DFT results

interstitial H near the Al2O3/In-terminated InP(001) interface, 0.7 Å into the amorphous Al2O3 from interface 2, the lower cation-terminated (001) face of InP against Al2O3, bonded to 1 O at charge +1, bonded to 1 In at charge -1, Fermi level at the VBM of InP, against H2 molecules; HISS (remark: one site in one model; the H stays a proton, with its electrons on the stack's own atoms; not checked against measurements); formation energy (q = 0) 0.97 eV
TiF adsorbed on Al-terminated Al3Ti(110) precovered with 10.7 C per nm², lateral cell area: 1.4 nm²; rev-vdW-DF2 (remark: this method missed its lab check on clean surfaces; the surface itself rearranges; the layer has a lower arrangement that the search missed; may include a further rebuilding of the surface); E_form (ref. Ti(s), HF(g), H2(g)) -3.76 eV
Cl_O defect in melt-quenched amorphous InGaZnO4 (quench rate: 270 K/ps), mean over sites, Fermi level at the conduction band minimum, against ½Cl2 and ½O2; HSE06 (remark: a learned potential made the glass; not checked against measurements); defect formation energy, q = +1 1.83 eV
CH3C(O)CHCCCH adsorbed on Rh(100); rev-vdW-DF2 (remark: this method missed its lab check); formation energy relative to CH4(g), H2O(g) and H2(g) 5.49 eV
interstitial O in amorphous In-Ga-O with an In/Ga atomic ratio of 1/1, at a site where it rests at charge 0 as a peroxide ion, with O bonded to Ga at 1.89 Å, In at 2.21 Å, and O bonded to In at 2.15 Å, Ga at 2.27 Å, In at 2.37 Å, Fermi level at the conduction band minimum, against ½O2; DD-PBE0 (remark: a learned potential made the glass; not checked against measurements, and a related check on crystals missed; one site in one model); defect formation energy, q = -2 -1.82 eV
SiH2CH3 adsorbed on Si-terminated NiSi2(111) precovered with 9.5 Cl per nm², 1.15 nm² cell; optB88-vdW//rev-vdW-DF2 (remark: the same calculation in rev-vdW-DF2 missed its lab check on clean surfaces; the surface itself rearranges; the layer rearranges into a higher form than its reference, and a lower one may exist); formation energy relative to CH4(g), SiH4(g) and H2(g) 0.69 eV; change in adsorption energy relative to the clean surface (positive = weaker binding) 1.21 eV
IrO(EtCp) adsorbed on Ir(100); rev-vdW-DF2 (remark: this method missed its lab check; an adsorbate's ring lies on the surface, and has nearly left its metal); E_form using solid Ir and CH4, H2O and H2 gases as references 5.47 eV
Al(N(CH3)2)Cp adsorbed on Al/Ru-terminated RuAl(110); r²SCAN+rVV10//rev-vdW-DF2 (remark: the same calculation in rev-vdW-DF2 missed its lab check; an adsorbate's ring lies on the surface, and has nearly left its metal; some starts fell apart, so it may be short-lived; the slab's lower magnetic state isn't used); E_form using solid Al and CH4, NH3 and H2 gases as references 5.17 eV
Si on Hf's site near the interface of monoclinic HfO2(001) on amorphous SiO2, 5.8 Å into the monoclinic HfO2 from interface 1, at a site bonded to 7 O, Fermi level at the VBM of monoclinic HfO2, against Si and hcp Hf; HSE06 (remark: one site in one model; a hybrid's energy for a metal is a doubtful reference; not checked against measurements); formation energy (q = 0) 4.55 eV; formation energy (q = -1) 9.48 eV; formation energy (q = -2) 14.42 eV
Zn replacing Hf near the interface of an amorphous HfO2 layer on amorphous In3GaZn2O8, depth 2.0 Å in a-HfO2 from interface 1, CN(O) = 8, EF at the a-In3GaZn2O8 VBM, chemical potentials from hcp Zn and hcp Hf; HSE06 (remark: one site in one model; a hybrid's energy for a metal is a doubtful reference; not checked against measurements); formation energy (q = +1) 8.00 eV
SiH2CH3 adsorbed on Ni/Si-terminated NiSi(111) precovered with 1.9 dmap per nm², 1.54 nm² cell, dmap: 1-dimethylamino-2-propoxide; RPBE//rev-vdW-DF2 (remark: the same calculation in rev-vdW-DF2 missed its lab check on clean surfaces; the layer has a lower arrangement that the search missed); formation energy relative to CH4(g), SiH4(g) and H2(g) -0.16 eV
interstitial H near the pseudomorphic In0.5Ga0.5P/GaAs(001) interface, 5.3 Å into the In0.5Ga0.5P from interface 1, bonded to 1 P at charge +1, bonded to 1 Ga at charge -1, Fermi level at the VBM of GaAs, against H2 molecules; HSE06 (remark: one site in one model; not checked against measurements); formation energy (q = 0) 1.86 eV
Al(CH3)I adsorbed on Al-terminated D023-ZrAl3(110); RPBE//rev-vdW-DF2 (remark: the same calculation in rev-vdW-DF2 missed its lab check; some starts fell apart, so it may be short-lived); E_form using solid Al and CH4, HI and H2 gases as references -1.03 eV
Al(CH3)2 adsorbed on (111)-oriented, Al/Sc-terminated Al3Sc after prior adsorption of 4.3 N(CH3)2 per nm², lateral cell area: 1.16 nm²; r²SCAN+rVV10//rev-vdW-DF2 (remark: the same calculation in rev-vdW-DF2 missed its lab check on clean surfaces); E_form (ref. Al(s), CH4(g), H2(g)) 0.40 eV; change in adsorption energy relative to the clean surface (positive = weaker binding) 0.07 eV
Hf(HN(CH3)2)(N(CH3)2)(NH2)Cp adsorbed on Hf/N-terminated HfN(100); optB88-vdW//rev-vdW-DF2 (remark: the same calculation in rev-vdW-DF2 missed its lab check; some starts fell apart, so it may be short-lived); E_form using solid Hf and CH4, NH3 and H2 gases as references 3.99 eV
O vacancy close to the Si(001)/HfSiO4 interface, 7.1 Å into the amorphous HfSiO4 from interface 1, the upper (001) face of Si against HfSiO4, at a site bonded to 2 Hf + 1 Si, Fermi level at the VBM of Si, against O2 molecules; r2SCAN (remark: one site in one model; not checked against measurements); formation energy (q = +1) 6.41 eV; formation energy (q = 0) 6.33 eV
interstitial H close to the a-SiO2/(-201)-oriented β-Ga2O3 interface, 1.5 Å into the amorphous SiO2 from interface 2, bonded to 1 O at charge +1, bonded to 1 Ga at charge -1, Fermi level at the VBM of β-Ga2O3, against H2 molecules; HSE06 (remark: one site in one model; not checked against measurements); formation energy (q = +1) -3.46 eV; formation energy (q = -1) 4.01 eV
NH2 on Ru(10-15) with 2.4 Me-amd nm⁻² preadsorbed, 1.69 nm² cell, Me-amd: N,N'-dimethylacetamidinate; rev-vdW-DF2 (remark: this method missed its lab check on clean surfaces); ΔEf [NH3(g)/H2(g) reference] -0.79 eV
O_i at the SiO2/GaN interface for both polarities of GaN, 6.2 Å into the amorphous SiO2 from interface 1, the Ga face, (0001), of GaN against SiO2, bonded to 1 O + 1 Si at charge +1, bonded to 1 Ga + 1 Si at charge -2, Fermi level at the VBM of GaN, against O2 molecules; r2SCAN (remark: one site in one model; its depth differs with its charge; not checked against measurements); formation energy (q = +1) 2.10 eV; formation energy (q = -1) 2.05 eV; formation energy (q = -2) 4.16 eV
H_i at the SiO2/Al0.25Ga0.75N interface for both polarities of Al0.25Ga0.75N, 1.5 Å into the amorphous SiO2 from interface 1, the metal face, (0001), of Al0.25Ga0.75N against SiO2, bonded to 1 N at charge +1, bonded to 1 Al at charge -1, Fermi level at the VBM of Al0.25Ga0.75N, against H2 molecules; HSE06 (remark: one site in one model; not checked against measurements); formation energy (q = -1) 3.11 eV
Ge on Si's site near the interface of pseudomorphic Si0.5Ge0.5 on Si(001), 7.5 Å into the Si from interface 1, at a site bonded to 4 Si, Fermi level at the VBM of Si0.5Ge0.5, against Ge and Si; HSE06 (remark: one site in one model; not checked against measurements); formation energy (q = 0) 0.04 eV
SiH3 adsorbate on RuSi(110) in the CsCl structure, terminated by both Ru and Si, carrying 12.3 preadsorbed F per nm², lateral cell area: 0.97 nm²; rev-vdW-DF2 (remark: this method missed its lab check on clean surfaces; the surface itself rearranges; the layer rearranges into a lower form than its reference; may include a further rebuilding of the surface); ΔEf [SiH4(g)/H2(g) reference] -0.44 eV; change in adsorption energy relative to the clean surface (positive = weaker binding) 0.90 eV
Zn replacing Hf near the interface of an amorphous HfO2 layer on amorphous InGa3Zn2O8, depth 1.7 Å in a-HfO2 from interface 1, CN(O) = 6, EF at the a-InGa3Zn2O8 VBM, chemical potentials from hcp Zn and hcp Hf; HISS (remark: one site in one model; a hybrid's energy for a metal is a doubtful reference; not checked against measurements); formation energy (q = 0) 8.89 eV
interstitial O in amorphous In-Zn-O with an In/Zn atomic ratio of 2/1, at a site where it rests at charge 0 as a peroxide ion, with O bonded to Zn at 2.02 Å, In at 2.31 Å, and O bonded to In at 2.12 Å, Zn at 2.15 Å, Zn at 2.16 Å, Fermi level at the conduction band minimum, against ½O2; HSE06 (relaxed in HSE06) (remark: a learned potential made the glass; not checked against measurements, and a related check on crystals missed; one site in one model; includes a lasting rearrangement of the glass); defect formation energy, q = -2 -0.20 eV
interstitial Cl in amorphous In-Ga-Zn oxide (In:Ga:Zn = 2:3:1), at a site where it rests at charge -1 as a chloride ion, with Cl bonded to In at 2.57 Å, In at 2.65 Å, In at 2.76 Å, Fermi level at the conduction band minimum, against ½Cl2; r2SCAN (remark: a learned potential made the glass; not checked against measurements; one site in one model); defect formation energy, q = -1 -1.01 eV
an O vacancy near the interface of amorphous Al2O3 on monolayer WSe2, 5.8 Å into the amorphous Al2O3 from interface 1, at a site bonded to 4 Al, Fermi level at the VBM of monolayer WSe2, against O2 molecules; r²SCAN+rVV10 (remark: one site in one model; not checked against measurements); formation energy (q = +1) 5.63 eV; formation energy (q = 0) 6.79 eV
a Ge vacancy near the interface of pseudomorphic Ge on Si(001), 0.7 Å into the Ge from interface 1, at a site bonded to 2 Ge + 2 Si, Fermi level at the VBM of Ge, against Ge; HSE06 (remark: one site in one model; not checked against measurements); formation energy (q = 0) 2.65 eV; formation energy (q = -1) 2.65 eV; formation energy (q = -2) 2.86 eV
atomic N adsorbed on Al-terminated NiAl(100); r²SCAN+rVV10//rev-vdW-DF2 (remark: the same calculation in rev-vdW-DF2 missed its lab check); ΔEf [NH3(g)/H2(g) reference] -0.67 eV
N on O's site near the interface of amorphous Al2O3 on amorphous InGaZn4O7, 1.0 Å into the amorphous InGaZn4O7 from interface 1, at a site bonded to 1 Al + 2 Ga + 1 Zn, Fermi level at the VBM of amorphous InGaZn4O7, against N2 molecules and O2 molecules; HISS (remark: one site in one model; a nearby site is lower; a lower state of another sort isn't counted; includes a wider rearrangement of the stack; not converged with the cell's size; an unsure charge correction; not checked against measurements); formation energy (q = +5) -3.23 eV
C2H5 adsorbed on Mo(110) precovered with 4.5 N(CH3)2 per nm², 1.12 nm² cell; RPBE//rev-vdW-DF2 (remark: the same calculation in rev-vdW-DF2 missed its lab check on clean surfaces; the layer rearranges into a higher form than its reference, and a lower one may exist); ΔEf [CH4(g)/H2(g) reference] 2.52 eV; change in adsorption energy relative to the clean surface (positive = weaker binding) 1.20 eV
interstitial H in amorphous In-Sb-O with an In/Sb atomic ratio of 5/1, site-averaged, EF at the CBM, relative to ½H2; r2SCAN (remark: a learned potential made the glass; not checked against measurements; some of its traps are shallow in r2SCAN, and may ionise in a larger cell); defect formation energy, q = -1 0.64 eV
AlH(CH3) adsorbed on Al-terminated θ-CuAl2(001) precovered with 6.8 I per nm², 1.46 nm² cell; r²SCAN+rVV10//rev-vdW-DF2 (remark: the same calculation in rev-vdW-DF2 missed its lab check on clean surfaces; the surface itself rearranges); formation energy relative to Al(s) and CH4(g) -0.30 eV